Calculated properties

The etch step *OH + *OH → *O + H2O(g) (H2O forming from OH and a neighbouring OH; once the site has reacted with 2 HF) on clean (101) surface of anatase TiO₂ (A = 1.16 nm² per surface cell) was studied in HSE06-D3(BJ)//r2SCAN+rVV10 (remark: not checked against measurements; the initial surface may have a lower form), where its kinetic barrier equals 0.72 eV and its reverse activation energy from the adsorbed products equals 0.38 eV.
One impact of a neutral 75 eV Ar atom on MoS₂ in the monolayer limit (normally incident on a substrate at 0 K, aimed 0.1 Å off the center of the widest hollow among the outermost atoms, along a line 1.73 and 1.87 Å from two top-layer sulfur atoms, depths from the outermost substrate atom, negative on the vacuum side) was studied in r2SCAN molecular dynamics (remark: one trajectory, not a mean), where its instantaneous penetration depth of the projectile at 22.6 fs equals 0.62 angstrom, its instantaneous penetration depth of the projectile at 31.3 fs equals 1.91 angstrom, its instantaneous penetration depth of the projectile at 40.5 fs equals 3.21 angstrom, its instantaneous penetration depth of the projectile at 53.7 fs equals 5.16 angstrom and its instantaneous penetration depth of the projectile at 62.1 fs equals 6.46 angstrom.
an isolated pair of neutral Nb and Pd atoms (lowest electronic state found, head-on collision, by centre-of-mass energy) was studied in scalar-relativistic PBE0 (remark: not checked against measurements), where its distance of closest approach at 1000 eV equals 0.684 angstrom and its distance of closest approach at 3000 eV equals 0.4842 angstrom.
Within r2SCAN+rVV10, a lone Cu adatom on pristine Si(100) (asymmetric dimers, p(2×2) periodicity) (remark: the adatom is metastable, as it's lower once it enters or rearranges the surface) is found to have a closest Si separation at the energetically most favourable adsorption site of 2.24 angstrom, a vertical distance above the outermost atom of the clean surface, at the minimum-energy site of 0.87 angstrom, a Bader charge at the most stable site of -0.04 e and a size of the adatom's Hirshfeld spin moment at its lowest-energy binding site of 0.02 Bohr magnetons.